compound & system & functional & remark & log10 of the fractional coverage of physisorbed or chemisorbed intact molecules in equilibrium with the gas at 250 °C, not counting reactions \\
\hline
amorphous Si3N4 with 4.3 NH2 and 4.3 NH per nm² & tricarbonyl(trimethylenemethane)ruthenium adsorbed on a full inhibitor layer of CF3COOH (bound by CF3COOH + NH2* → C2O2F3* + NH3; 3.4 per nm²), less one molecule per cell,, 1.16 nm² cell, gas at 10 Pa & transition-state theory on HSE06-D3(BJ)//r2SCAN+rVV10 & not checked against measurements; one patch of a glass that a learned potential made; the slab has a lower form; with estimated vibrations & -8.1 \\
amorphous SiO2 with 4.1 OH per nm² & (benzene)(1,3-cyclohexadiene)ruthenium adsorbed on a full inhibitor layer of acetic acid (bound by AcOH + OH* → C2H3O2* + H2O; 3.4 per nm²), less one molecule per cell,, 1.45 nm² cell, gas at 10 Pa & transition-state theory on r2SCAN+rVV10 & not checked against measurements; one patch of a glass that a learned potential made; the slab has a lower form; with estimated vibrations & -7.7 \\
bare Ru(0001) & HfCl4 adsorbed on a full inhibitor layer of diethyl disulfide (bound by Et2S2 → 2 C2H5S*; 2.5 per nm²), 1.57 nm² cell, gas at 10 Pa & transition-state theory on rev-vdW-DF2//r2SCAN+rVV10 & not checked against measurements; it binds more strongly between the inhibitors; rates may be too high at low temperature; the inhibitors move aside, over an unknown barrier; with estimated vibrations & -10.0 \\
bare W(110) & bis(ethylbenzene)molybdenum adsorbed on a full inhibitor layer of butanethiol (bound by BuSH → C4H9* + S* + ½ H2; 2.7 per nm²), 1.48 nm² cell, gas at 10 Pa & transition-state theory on r2SCAN+rVV10 & not checked against measurements; a structure isn't fully relaxed; with estimated vibrations & -6.2 \\
clean TiN(100) & (1-ethyl-1,4-cyclohexadiene)(ethylbenzene)ruthenium adsorbed on a full inhibitor layer of trimethoxy(propyl)silane (bound by Si(nPr)(OMe)3 → SiC5H13O2* + CH3O*; 1.7 per nm²), supercell area 1.78 nm², p$_{gas}$ = 10 Pa & transition-state theory on optB88-vdW//r2SCAN+rVV10 & not checked against measurements; its electronic state is in doubt; with estimated vibrations & -7.5 \\
clean Cu(111) surface & dichlorobis(cyclopentadienyl)hafnium adsorbed on a full inhibitor layer of aniline (bound by aniline → C6H6N* + ½ H2; 5.4 per nm²), supercell area 1.48 nm², p$_{gas}$ = 10 Pa & transition-state theory on rev-vdW-DF2//r2SCAN+rVV10 & not checked against measurements; with estimated vibrations & -10.6 \\
OH-terminated amorphous Al$_2$O$_3$ (7.2 OH nm⁻²) & bis(ethylcyclopentadienyl)ruthenium adsorbed on a full inhibitor layer of acetic acid (bound by AcOH + OH* → C2H3O2* + H2O; 5.4 per nm²), supercell area 1.11 nm², p$_{gas}$ = 10 Pa & transition-state theory on r2SCAN+rVV10 & not checked against measurements; crowded by its periodic images; one patch of a glass that a learned potential made; the reference layer relaxed to a lower form; the slab has a lower form; with estimated vibrations & -7.3 \\